formula	case	method	remark	result
wurtzite aluminum nitride	Zn-for-Al substitution (ZnAl), charge 0, spin 1/2, about C3v symmetry, nucleus: Al with 4 N at 1.85 to 1.91 Å, 3.76 Å from the atom with the most spin, mean of 6 alike	DD-PBE0 on HSE06 geometries	-	²⁷Al nuclear quadrupole coupling constant (NQCC) -3.20 MHz; Voronoi spin population of the atom -0.001 electrons
α-alumina	Hf-vacancy pair (HfAl–VAl), charge -3, spin 1/2, about C1 symmetry, nucleus: Al with 6 O at 1.86 to 1.95 Å, part of the defect, 3.58 Å from the atom with the most spin	DD-PBE0 on HSE06 geometries	the sign means little, as η is near 1	²⁷Al nuclear quadrupole coupling constant (NQCC) 5.19 MHz